Calculated properties

crystal; symmetry; theory; frequency of the strongest IR mode [cm-1]; integrated intensity of the strongest infrared absorption band [km/mol]; total integrated IR intensity [km/mol]; maximum polar LO phonon wavenumber [cm-1]
GaCrTeO6; P4_2nm; r²SCAN+U and HSE06; 503; 2285; 7064; 799
PbMnO(BO3); Pnma; r²SCAN+U and HSE06; 1162; 1899; 6435; 1342
alpha-gallium phosphate; -; r²SCAN; 1043; 1210; 4214; 1193
RbLiS; P4/nmm; r²SCAN; 279; 528; 811; 424
Sr3Al3TaSi2O14; P321; r²SCAN; 732; 2506; 17145; 1050
LuNbO4; P2/c; r²SCAN; 660; 1415; 6410; 842
Pb3(AsO4)2; P21/c; r²SCAN; 723; 1376; 9392; 881
Zr2NiRuBi2; I-42d; r²SCAN; 207; 902; 2420; 240
HfTi2Pd4Sb4; I-42m; r²SCAN; 212; 645; 2071; 243
AgInW2O8; P2/c; r²SCAN; 582; 1718; 11106; 947
K2CuF4; Cmce; r²SCAN and HSE06; 416; 272; 1179; 526
Ag3Sn2Si3P6; I-43m; r²SCAN; 473; 1377; 3759; 479
Rb2NaAl6F21; C2; r²SCAN; 328; 1002; 9181; 795
3R-molybdenum disulfide; R3m; r²SCAN+rVV10 and r²SCAN; 384; 37.0; 43.9; 471
MgCd3O4; P-43m; r²SCAN; 374; 2623; 4227; 554
SrScPO; Pmc2_1; r²SCAN; 342; 1106; 2913; 625
CH5FO4PSc; P2_12_12_1; r²SCAN+rVV10 and r²SCAN; 1022; 974; 8207; 3665
CaNb4O11; P6322; r²SCAN; 68; 5909; 35429; 883
Ca3ZnAl4O10; Pca21; r²SCAN; 782; 871; 11038; 938
Ag4(SO4)Te; P2_13; r²SCAN; 1020; 1612; 5163; 1139
In2Se5; Cc; r²SCAN+rVV10 and r²SCAN; 173; 239; 986; 253
K2NiF4-type cesium tetrachlorocadmate; I4/mmm; r²SCAN+rVV10 and r²SCAN; 249; 211; 815; 269
K6InTe4Cl; P6_3mc; r²SCAN+rVV10 and r²SCAN; 147; 447; 1237; 189
Tl2Ni(H2P2O7)2·2H2O; P-1; r²SCAN+U+rVV10 and HSE06; 2561; 8133; 37989; 3433